DFT results

r²SCAN predicts that an O atom (bonded to 1 In, 2 Ga and 1 Zn at 1.88 to 2.18 Å) in In-Ga-Zn oxide (amorphous, 1:4:1 metal atomic ratio) (undefected host, quenched structure no. 8) (remark: such values missed their lab check; a learned potential made the glass) has a ¹⁷O quadrupole coupling constant (C_Q) of 1.65 MHz and a quadrupolar asymmetry of 0.89. r²SCAN gives a hydroxyl's O at interstitial H (charge +1) in In-Ga-Zn oxide (amorphous, 1:3:2 metal atomic ratio) (remark: such values missed their lab check; a learned potential made the glass; some sites include a lasting rearrangement of the glass) a ¹⁷O C_Q magnitude (mean of the 3 sites with 1 Ga and 2 Zn neighbors) of 4.15 MHz, a ¹⁷O C_Q magnitude (mean of the 6 sites with 1 In and 1 Ga neighbors) of 6.31 MHz, a mean absolute value of C_Q(O-17) over the 4 sites bonded to 1 In, 1 Ga plus 1 Zn of 5.80 MHz, a ¹⁷O C_Q magnitude (mean of the 3 sites with 1 In and 1 Zn neighbors) of 5.84 MHz and a ¹⁷O C_Q magnitude (mean of the 5 sites with 1 In and 2 Zn neighbors) of 5.22 MHz. r2SCAN ΔSCF on r2SCAN+rVV10 geometries gives a C atom (bonded to H and 2 C; one of 4 alike) of intact adsorbed benzotriazole on clean (010) face of orthorhombic NiSi (Pnma, shortest axis b) (0.89 nm⁻² coverage) (remark: not checked against measurements; the thin slab distorts; the surface is metastable, as it has a lower form) a core-level C 1s binding-energy shift (relative to C bonded to H and 2 C in gaseous benzotriazole, a mean over 4 such atoms, after adding the adsorbate-free surface's work function) of -1.38 eV, an initial-state part of the C 1s shift (relative to C bonded to H and 2 C in gaseous benzotriazole, a mean over 4 such atoms, after adding the adsorbate-free surface's work function) of 0.51 eV and a final-state (screening) part of the C 1s shift (relative to C bonded to H and 2 C in gaseous benzotriazole, a mean over 4 such atoms, after adding the adsorbate-free surface's work function) of -1.89 eV. rev-vdW-DF2 gives the reaction Zr(cyclo[C(CH3)CHCCHCH])* → Zr* + cyclo[C(CH3)CHCCHCH]* on Al-terminated D023-ZrAl3(110) a TS Zr···C distance (bond cleavage) of 3.55 angstrom, an imaginary frequency of the transition state (magnitude, rigid slab) of 61 cm^-1, a Q_ads^TS (Bader, net) of -0.95 e and a zero-point energy correction to the forward activation energy of -0.06 eV. r²SCAN gives the recoil ejection of HfBr from the surface of amorphous HfO2 with 6.7 OH per nm², then modified (OH replaced by Br: 0.8 per nm²) (kick along the outward normal to the group HfBr as a whole, which has 6 Hf-O bonds to the surface and whose Hf lies 2.37 Å below the highest atom, 1.19 nm² cell at 0 K) (remark: a learned potential made the glass) a mean Hf-O bond length between it and the substrate before the kick of 2.15 angstrom, an initial Hf-Br bond length within the group of 2.69 angstrom, a net charge of the group from Bader analysis before the impulse of 1.90 e, a pre-recoil Bader charge Q_B of the Hf that receives the kick of 2.60 e and an average net atomic charge (Bader) per O atom bonded to it before the recoil is applied of -1.32 e. r²SCAN gives the scandium-silicon pair (Sc_Al–Si_Al) in w-AlN (C1 geometry, q = +1) an average distance between the defect Si atom and 4 neighboring N atoms of 1.772 angstrom and a net integrated spin magnetization of 0 μ_B. PBEsol on rescaled r2SCAN geometries gives the complex of an interstitial C atom and a substitutional P_Mo defect in Mo (Im-3m) (108-atom host supercell) (remark: not checked against measurements; the interaction reaches far, so further shells and periodic images may matter; only an order of magnitude, with no vibrational entropy) a log₁₀ K_pair at 100 °C (dilute-limit equilibrium ratio of pair concentration to the product of isolated-solute concentrations, all per host atom) of 12.3 and a log₁₀ K_pair at 400 °C (dilute-limit equilibrium ratio of pair concentration to the product of isolated-solute concentrations, all per host atom) of 6.9. HISS predicts that the nitrogen-vacancy–oxygen complex near the interface of Si3N4-capped polar Al0.25Ga0.75N (depth 1.4 Å in a-Si3N4 from interface 2 with the N face (000-1) of Al0.25Ga0.75N) (remark: one site in one model; not checked against measurements) has a final-minus-initial energy of the passivation reaction, exchanging atoms with molecular O2, at E_F = E_v + E_g/2 of Al0.25Ga0.75N of -5.26 eV and a passivation reaction energy (negative if exothermic) from H2O, releasing H2 (Fermi level at mid-gap of Al0.25Ga0.75N) of -2.50 eV.